| Compound | Symmetry | Case | Theory | Remark | Result |
|---|---|---|---|---|---|
| Zn3Hg3Se3STe2 | Cm, #8 | - | HSE06 | - | calculated band gap 0.8 eV |
| Nb2W2SeTe7 | P3m1 | Sb substituting for Te (site 6 of 7), 1 in 21 | HSE06 | - | density of states within about 0.4 eV of the Fermi level 0.396 states/eV per atom |
| ordered LaP0.2As0.8 (100) surface | Immm, #71 | 4.3 Å film | GGA-PBEsol | - | electron affinity 2.6 eV |
| AlFe3Sc2 (10-10) surface | P6_3/mmc, #194 | 8.6 Å film | r²SCAN | doubtful | work function 3.5 eV |
| Ni3CN | Cmcm | - | GGA-PBEsol | - | reflectance at 589 nm 60.89 %; refractive index at 589 nm 3.184; extinction coefficient at 589 nm 3.881; refractive index at 193 nm 1.678; extinction coefficient at 193 nm 1.654 |
| hexagonal ZrO (10-11) surface | - | 7.8 Å film | HSE06 | - | work function 3.1 eV |
| TiNb2Mo3 | P4/mmm | Ta substituting for Nb, 1 in 8 | GGA-PBEsol | - | density of states within about 0.4 eV of the Fermi level 1.013 states/eV per atom |
| K2Rb2OBr2 | I4/mmm, #139 | neutral interstitial K, 35-atom cell, from the pure elements | GGA-PBEsol | doubtful | formation energy 1.4 eV |
| Ca5Ge3 | I4/mcm, #140 | neutral interstitial He, 32-atom cell, Ge-rich | LAK | doubtful: it includes the strain energy of another functional's geometry | formation energy 0.4 eV |
| Bi2Te2O | C2/m, #12 | - | r²SCAN+D3(BJ) | - | shear modulus (Hill average) 14.79 GPa; Young's modulus (Hill average) 38.85 GPa; Poisson's ratio (Hill average) 0.314 |
| Ru6ZrSc5 | C2/m, #12 | Ti atom occupying a Sc lattice site (site 3 of 3), 1 in 10 | HSE06 | - | density of states within about 0.4 eV of the Fermi level 0.474 states/eV per atom |
| Ni6ZrGe6 | P-31m, #162 | Ga atom occupying a Ge lattice site (site 2 of 3), 1 in 18 | r²SCAN | - | substitution energy -0.4 eV |
| Ca2NH | R-3m, #166 | neutral Ca vacancy defect, 28-atom cell | r²SCAN | - | net spin moment of the cell 2 μB; largest spin moment on one atom 0.561 μB |
| CuAu8 (001) surface | I4/mmm, #139 | 5.9 Å film | HSE06 | doubtful | density of states within about 0.2 eV of the Fermi level 0.280 states/eV per atom |
| NbO | Pm-3m, #221 | Gd atom occupying a Nb lattice site, 1 in 12 | TM | - | density of states within about 0.4 eV of the Fermi level 0.345 states/eV per atom; spin polarisation near the Fermi level -2.25 %; net spin moment of the cell 6.96 μB; largest spin moment on one atom 6.758 μB |
| SnZrTe4 (110) surface | Imma, #74 | 5.6 Å film | r²SCAN+SOC | - | work function 5.0 eV |
| PtZrHfTe6 | P3m1, #156 | neutral Te vacancy defect (site 5 of 6), 36-atom cell | rVV10 | - | density of states within about 0.4 eV of the Fermi level 0.364 states/eV per atom |
| benitoite-type BaSi4O9 | - | Se atom occupying an O lattice site (3-fold site), 1 in 18 | r²SCAN | doubtful | substitution energy 5.0 eV |
| Np2Se5 (001) surface | P4_2/nmc, #137 | 15.5 Å film | rVV10 | - | density of states within about 0.2 eV of the Fermi level 1.044 states/eV per atom; spin polarisation near the Fermi level 87.81 % |
| Al2Ga3ScP6 | C222, #21 | - | PET-OMAD-S (machine-learned potential) | - | shear modulus (Hill average) 28.71 GPa; Young's modulus (Hill average) 76.70 GPa; highest zone-centre vibration of the computed cell 414.8 cm⁻¹; energy of mixing from Ga2AlP3 and Sc2AlP3 in the C222 structure 29.69 meV/atom; Poisson's ratio (Hill average) 0.336; longitudinal speed of sound in a polycrystal 5.995 km/s |
| In2Au2Pd3 | R-3m, #166 | neutral Pd vacancy defect (14-fold site), 28-atom cell, from the pure elements | r²SCAN | - | formation energy 1.1 eV |
| ZnCu2O4 | Fd-3m, #227 | - | r²SCAN | - | magnetic moment 0.6 μB/atom |
| PtTe2 | P-3m1 | Sn substituting for Te, 1 in 18 | r²SCAN | - | density of states within about 0.4 eV of the Fermi level 0.325 states/eV per atom |
| HfTa2Si2 | P4/mbm | - | MS2 | doubtful: it includes the strain energy of another functional's geometry | formation energy -0.6 eV/atom |